First-principles data

DD-r2SCAN predicts that F on O's site next to N on O's site in β-Ga2O3 [C2/m] (in its lowest form at each charge) (remark: not checked against measurements) has a charge-state +1 relaxation volume, Fermi level pinned to the valence band edge of 3.5 Å3 and a charge-state +1 relaxation volume, Fermi level pinned to the conduction band edge of 10.7 Å3.

r2SCAN-D4//PBE0-D3(BJ) predicts that the gas-phase reaction RuF5 + SiH4 → RuHF4 + SiH3F (remark: not checked against measurements) has a ΔH(298 K) of reaction of -172.3 kJ mol⁻¹.